Hf1 O2 (space group Pca2<sub>1</sub>), Mg<sub>Hf</sub>–V<sub>O</sub> center, charge +1, spin 1/2, on the O site with 3 Hf at a mean 2.10 Å, about C1 symmetry, nucleus: O with 1 Mg at 2.06 Å and 3 Hf at 2.10 to 2.21 Å, 2.86 Å from the atom with the most spin / DD-PBE0 on HSE06 geometries (remark: this charge is never the stable one; the electron may be partly the host's own) / isotropic hyperfine interaction with the oxygen-17 nucleus: -3.33 MHz / axial component of the ¹⁷O hyperfine tensor, (A∥ − A<sub>iso</sub>)/2: -3.77 MHz / integrated spin magnetization in the atom's Voronoi volume: 0.020 electrons
atomic N adsorbed on α-cristobalite SiO2(101) with 4.9 Cl per nm², surface coverage 0.61 /nm² / r2SCAN+rVV10 (remark: at best metastable, as a reacted form is lower in r2SCAN+rVV10) / sum of the net atomic Bader charges over the adsorbate: -0.01 e / adsorption-induced vacuum level shift: -0.01 eV / absolute value of the Hirshfeld magnetic moment on the adsorbate: 2.88 μB
w-AlN, C<sub>N</sub>–Hf<sub>Al</sub> center, q = 0, C3v / RPBE at r2SCAN's lattice / ⟨d(C–Al)⟩ over 3 Al neighbors of the defect C: 1.912 Å
gaseous Y(vinyl)Cl2, name: dichloro(vinyl)yttrium / binary-encounter-Bethe (BEB) theory on G0W0 levels//ωB97X-D3(BJ) (remark: not checked against measurements) / maximum total electron-impact ionization cross section: 16.6 Å² / electron kinetic energy at the ionisation cross-section peak (E<sub>peak</sub>): 68 eV
atomic C on the Si/Ti-terminated C54-TiSi2(131) surface, a < b < c axes, 1.4 C atoms/nm² coverage, lowest-energy site / RPBE on rescaled rev-vdW-DF2 geometries (remark: the same calculation in rev-vdW-DF2 missed its lab check on pure metals) / C adsorption energy relative to gas-phase CH<sub>4</sub> − 2 H<sub>2</sub> (negative = exothermic): 2.06 eV
Al(CH<sub>3</sub>)<sub>2</sub>Cl(ads) → Al(CH<sub>3</sub>)<sub>2</sub>(ads) + Cl(ads) on Al-terminated Al<sub>3</sub>Ta(110), N(CH<sub>3</sub>)<sub>2</sub>-precovered at 3.6 nm⁻², in-plane cell area 1.4 nm² / RPBE//rev-vdW-DF2 (remark: the layer rearranges into a higher form than its reference, and a lower one may exist; the clean surface's value is doubtful) / TS energy shift, covered minus clean surface, gas-referenced: 1.66 eV
intermediate (IM) formed from ScBr<sub>3</sub> and SiF<sub>2</sub> en route to the insertion product Sc(SiBrF<sub>2</sub>)Br<sub>2</sub> in the gas phase, singlet state, old and new bonds both present / ωB97X-D3(BJ) / entropy change from the isolated reactants at 298 K and 1 bar: -153.8 J/(mol K) / Sc···F separation in the shorter of the additional bonds joining the reactants: 2.18 Å / MBO(Sc–F) for the shorter additional inter-reactant bond: 0.28 / length of the longer additional bond between the reactants (Sc-F): 2.37 Å / Mayer bond order of the longer additional Sc-F bond between the two reactants: 0.20 / q<sub>Hirshfeld</sub> (first reactant fragment): -0.03 e
rutile SnO<sub>2</sub>, Ca<sub>Sn</sub> center, charge 0, spin 1, about C2v symmetry, nucleus: Sn with 6 O at 2.04 to 2.07 Å, 4.73 Å from the atom with the most spin, mean of 4 alike / PBEsol on HSE06 geometries (remark: the isotropic part lacks core polarization) / a<sub>iso</sub>(¹¹⁹Sn): 17.2 MHz / axial component b of the tin-119 hyperfine tensor (A∥ = A<sub>iso</sub> + 2b): -0.11 MHz
4H-SiC (space group P63mc), Ga on Si's site next to S on C's site, in its lowest form at each charge / r2SCAN (remark: not checked against measurements) / lowest eigenvalue of the elastic dipole tensor in charge state +1, with the Fermi level at the VBM (positive for lattice expansion): 16.0 eV / intermediate principal component of the defect elastic dipole in charge state +1, Fermi energy at the valence-band maximum, positive for a defect that expands the host: 19.2 eV / P<sub>max</sub>(q = +1, E<sub>F</sub> = E<sub>VBM</sub>), largest eigenvalue of the elastic dipole tensor (positive = expansion): 21.3 eV
non-crystalline In–Ga–Zn oxide with [In]:[Ga]:[Zn] = 5:1:3, O atom (bonded to 1 In and 2 Ga; 3.12 Å from the defect) at an O vacancy with one H 2.4 Å away (charge -1; as H on metal; the missing O was bonded to 2 In, 1 Ga and 1 Zn; the metals nearest to the vacant site are In at 1.5 Å, In at 1.8 Å, Zn at 2.6 Å, Ga at 2.9 Å and Zn at 3.7 Å) / r2SCAN (remark: such values missed their lab check; a learned potential made the glass; it may ionize in a larger cell; metals trap two of the electrons, and in HSE06 such forms are almost never as stable as charge +1) / NQCC C_Q for ¹⁷O: 5.20 MHz / asymmetry parameter η of the electric field gradient tensor: 0.26
protolytic ligand substitution of MoBr<sub>4</sub>(g) with CH<sub>3</sub>CH(CH<sub>3</sub>)OH(g) that produces Mo(CH<sub>3</sub>CH(CH<sub>3</sub>)O)Br<sub>3</sub>(g) and releases HBr(g) / ωB97X-D3(BJ) / molar reaction entropy Δ<sub>r</sub>S at T = 298 K and p = 1 bar: -12.5 J/(mol K) / vibrational zero-point term in Δ<sub>r</sub>H: -11.4 kJ/mol
alpha-Al<sub>2</sub>O<sub>3</sub> (space group R-3c), Ga<sub>Al</sub>–Cu<sub>i</sub> center, charge +3, spin 1, about C1 symmetry, nucleus: Cu with 6 O at 1.90 to 1.92 Å and 1 Al at 2.28 Å, part of the defect and with the most spin / DD-PBE0 on HSE06 geometries (remark: not checked against measurements) / nuclear quadrupole coupling constant e²qQ/h of ⁶³Cu: 4.33 MHz
aqueous conversion of [Cu(H3SiO4)2]⁻ (linear, singlet, ligand bound by 2 O, protonated at O ×6) to [Cu(H3SiO4)2(H2O)]⁻ (trigonal planar, singlet, ligand bound by 2 O, protonated at O ×6), balanced by liquid water; ligand, in any protonation state: silicate / ωB97M-V/SMD//B3LYP-D4 with 12 explicit outer waters and a learned potential's vibrations (remark: not checked against measurements; unsure by about 10 kJ/mol) / standard Gibbs free energy change at 25 °C: 13.0 kJ/mol
amorphous In-Ga oxide (In:Ga = 1:5), O atom (bonded to 1 In and 2 Ga; 2.26 Å from the defect) at an O vacancy holding one H (charge +1; as H on metal; the missing O was bonded to 3 Ga; nearest metals Ga at 1.5 Å, Ga at 1.9 Å, Ga at 3.4 Å, Ga at 3.6 Å and Ga at 3.6 Å) / r2SCAN (remark: such values missed their lab check; a learned potential made the glass; includes a lasting rearrangement of the glass) / NQCC C_Q for ¹⁷O: 5.90 MHz / asymmetry parameter η of the electric field gradient tensor: 0.60
O1 Zn1 (space group P6<sub>3</sub>mc), WZ, isotropic in-plane tensile strain in (0001), out-of-plane σ<sub>zz</sub> = 0 / r2SCAN / frequency of the softest non-translational phonon mode in a small supercell under 5.5% biaxial strain (negative values denote imaginary modes): 2.48 THz
the gas-phase protolysis GaF3 + CH3CH(CH3)OH → Ga(CH3CH(CH3)O)F2 + HF / collision-limit rate theory on ωB97M-V//ωB97X-D3(BJ) (remark: this method missed its lab check on rates; no saddle was found, and the real rate may be far lower; the pair may be trapped as a complex) / log10 per-collision reaction probability (upper bound, 100 °C, high-pressure limit): -2.9 / log10 per-collision reaction probability (upper bound, 200 °C, high-pressure limit): -2.6 / log10 per-collision reaction probability (upper bound, 300 °C, high-pressure limit): -2.4 / log10 per-collision reaction probability (upper bound, 400 °C, high-pressure limit): -2.3